{"compound": "zinc-blende boron monophosphide", "method": "WC", "hole mass (harmonic mean over directions) [m_e]": 0.282}
{"compound": "GaAl2NP2", "space_group": "P3m1", "method": "PET-MAD-S 1.6 (machine-learned potential)", "shear modulus (Hill average) [GPa]": 57.52, "Young's modulus (Hill average) [GPa]": 144.7, "elastic constant C11 [GPa]": 169.0, "elastic constant C12 [GPa]": 53.69, "elastic constant C13 [GPa]": 55.37, "elastic constant C33 [GPa]": 241.5}
{"compound": "CoCuAl3", "space_group": "P3m1", "method": "EAM (force field)", "bulk modulus [GPa]": 90}
{"compound": "rock-salt titanium(III) nitride", "method": "DFT (PBEsol)", "elastic constant C44 [GPa]": 171.0, "Poisson's ratio (Hill average)": 0.227, "longitudinal speed of sound in a polycrystal [km/s]": 10.15, "transverse speed of sound in a polycrystal [km/s]": 6.033, "elastic Debye temperature [K]": 945.6, "experiment": "C44 = 163 GPa (cubic), Poisson's ratio = 0.23 (298 K), longitudinal speed of sound = 9.4 km/s (Brillouin scattering), transverse speed of sound = 5.72 km/s (Brillouin scattering), Debye temperature = 636 K (rock-salt (B1))"}